{"formula": "the gas-phase protolysis Sc(OH)2Cl + H2O → Sc(OH)3 + HCl", "xc": "CCSD(T)//ωB97X-D3(BJ)", "remark": "the same calculation in ωB97M-V missed its lab check on transition metals' reaction enthalpies; a structure keeps a stray imaginary mode", "molar reaction enthalpy Δ_rH at T = 298 K [kJ mol⁻¹]": 46.0}
{"formula": "gas-phase insertion pathway from MoOCl₃ + SiF₂ to MoO(SiClF₂)Cl₂", "xc": "ωB97M-V//ωB97X-D3(BJ)", "remark": "this method missed its lab check on transition metals' reaction enthalpies", "molar reaction enthalpy Δ_rH at T = 298 K [kJ mol⁻¹]": -158.5, "reaction Gibbs free energy (T = 100 °C, p = 1 bar) [kJ mol⁻¹]": -91.7, "reaction Gibbs free energy (T = 200 °C, p = 1 bar) [kJ mol⁻¹]": -73.1, "reaction Gibbs free energy (T = 300 °C, p = 1 bar) [kJ mol⁻¹]": -54.7, "reaction Gibbs free energy (T = 400 °C, p = 1 bar) [kJ mol⁻¹]": -36.3}
{"formula": "the gas-phase reaction CF2C(OH)CHC(CF3)OH → CF2CCHC(CF3)O + H2O", "xc": "CCSD(T)//PBE0-D3(BJ)", "remark": "not checked against measurements", "enthalpy change for the reaction at 298 K [kJ mol⁻¹]": 113.3}
{"formula": "protolysis CrO₂Cl₂ + CH₃CH(CH₃)OH → CrO₂(CH₃CH(CH₃)O)Cl + HCl (gas phase)", "xc": "PW6B95-D3(BJ)//ωB97X-D3(BJ)", "remark": "the same calculation in ωB97M-V missed its lab check on transition metals' reaction enthalpies", "molar reaction enthalpy Δ_rH at T = 298 K [kJ mol⁻¹]": -12.2}
{"formula": "protolytic elimination of HCl from TiHCl₃ + H₂ to form TiH₂Cl₂ in the gas phase", "xc": "r²SCAN-D4//ωB97X-D3(BJ)", "remark": "the same calculation in ωB97M-V missed its lab check on transition metals' reaction enthalpies", "molar reaction enthalpy Δ_rH at T = 298 K [kJ mol⁻¹]": 200.4}
{"formula": "exchange reaction Ti(CH₃)Cl₃(g) + Al(N(CH₃)₂)3(g) → Ti(N(CH₃)₂)(CH₃)Cl₂(g) + Al(N(CH₃)₂)2Cl(g)", "xc": "PW6B95-D3(BJ)//ωB97X-D3(BJ)", "remark": "not checked against measurements", "molar reaction enthalpy Δ_rH at T = 298 K [kJ mol⁻¹]": -32.6}
{"formula": "protolytic elimination of HBr from Sc(CH₃O)Br₂ + CH₃OH to form Sc(CH₃O)₂Br in the gas phase", "xc": "PW6B95-D3(BJ)//ωB97X-D3(BJ)", "remark": "the same calculation in ωB97M-V missed its lab check on transition metals' reaction enthalpies", "molar reaction enthalpy Δ_rH at T = 298 K [kJ mol⁻¹]": 29.9}
{"formula": "protolytic elimination of HCl from MoOCl₄ + CH₃CH₂OH to form MoO(CH₃CH₂O)Cl₃ in the gas phase", "xc": "CCSD(T)//ωB97X-D3(BJ)", "remark": "the same calculation in ωB97M-V missed its lab check on transition metals' reaction enthalpies", "molar reaction enthalpy Δ_rH at T = 298 K [kJ mol⁻¹]": -45.8}
{"formula": "reaction RuF₅(g) + Si₂Cl₆(g) → Ru(SiCl₃)F₄(g) + SiCl₃F(g)", "xc": "ωB97M-V//ωB97X-D3(BJ)", "remark": "not checked against measurements; a species has a lower, rearranged form", "molar reaction enthalpy Δ_rH at T = 298 K [kJ mol⁻¹]": -309.8, "reaction Gibbs free energy (T = 100 °C, p = 1 bar) [kJ mol⁻¹]": -312.8, "reaction Gibbs free energy (T = 200 °C, p = 1 bar) [kJ mol⁻¹]": -313.7, "reaction Gibbs free energy (T = 300 °C, p = 1 bar) [kJ mol⁻¹]": -314.7, "reaction Gibbs free energy (T = 400 °C, p = 1 bar) [kJ mol⁻¹]": -315.6}
{"formula": "exchange reaction GaH₂F(g) + BH₃(g) → GaH₃(g) + BH₂F(g)", "xc": "PW6B95-D3(BJ)//ωB97X-D3(BJ)", "remark": "not checked against measurements", "molar reaction enthalpy Δ_rH at T = 298 K [kJ mol⁻¹]": -50.3}
{"formula": "exchange reaction TiH₃Br(g) + SiH₄(g) → TiH₄(g) + SiH₃Br(g)", "xc": "r²SCAN-D4//ωB97X-D3(BJ)", "remark": "not checked against measurements", "molar reaction enthalpy Δ_rH at T = 298 K [kJ mol⁻¹]": 137.5}
{"formula": "the gas-phase ligand exchange MoBr4 + AlI3 → MoBr3I + AlBrI2", "xc": "r²SCAN-D4//ωB97X-D3(BJ)", "remark": "not checked against measurements", "molar reaction enthalpy Δ_rH at T = 298 K [kJ mol⁻¹]": -10.3}